We ran PBE0-D3(BJ)//ωB97X-D3(BJ) on the product complex of the gas-phase protolysis Ru(dmpd)2 + CH3OH → Ru(CH3O)(dmpd) + Hdmpd (singlet; Hdmpd: 2,4-dimethyl-1,3-pentadiene, dmpd: 2,4-dimethylpentadienyl) (remark: not checked against measurements) and found that its ΔH(298 K) relative to separated reactants is 48.4 kJ/mol. When the band of the bend of OH bonded to Hf (one mode per cell) at the reacting site before the step O-H* + Si(nPr)Cl3 → O-Si(nPr)Cl2* + HCl on hydroxylated m-HfO2(-111) surface (OH coverage: 2.3 nm⁻² terminal, 2.3 nm⁻² bridging) (cell area 1.3 nm²) is calculated with PBEsol (remark: such values missed their lab check in r2SCAN+rVV10), the harmonic normal-mode frequency is 689 1/cm. When an Nb atom occupying an W site in amorphous W39Si23N38 (averaged over the different sites) is calculated with r2SCAN (remark: not checked against measurements; a learned potential made the glass), the substitutional formation energy referenced to bulk Nb and bulk W is -1.36 eV. When an O atom (bonded to 1 In and 2 Ga; 3.76 Å from the defect) at an O vacancy (charge +2; the missing O was bonded to 4 In; nearest metals In at 2.2 Å, In at 2.5 Å, In at 2.6 Å, In at 2.7 Å and In at 3.1 Å) in amorphous In-Ga-Zn oxide (In:Ga:Zn = 3:1:1) is calculated with r2SCAN (remark: not checked against measurements; a learned potential made the glass; without the cell's charged background, about 0.2 eV higher per unit of positive charge; with the core hole its sign may differ), the ΔE_B(O 1s, initial state) with respect to the pristine-film O average is 0.30 eV and the O 1s binding energy shift without final-state effects, relative to the same atom in the absence of the defect is 0.06 eV.